Computed values

At the r2SCAN meta-GGA level, the (001) facet of Ga2Ca3N4 (C2/c) shows a surface energy per unit area of 1.20 J m-2.

At the r2SCAN meta-GGA level, the (001) facet of AlZnSr (C2/m) shows a surface energy per unit area of 0.50 J m-2.

In the lab, NiMoO4 (C2/m) shows a formation enthalpy of -251.3 kcal/mol (298 K). According to r2SCAN+U, wolframite-type nickel(II) molybdate has a ΔEf of -1.74 eV/atom.

In the lab, LaSr2SbO6 (cubic, Fm-3m) shows a density of 5.91 g/cm³. According to r2SCAN meta-GGA, LaSr2SbO6 (P2_1/c) has a mass density of 5.85 g/cm³, a ΔE vs. competing phases of -5 meV/atom and an E_coh of 5.56 eV/atom.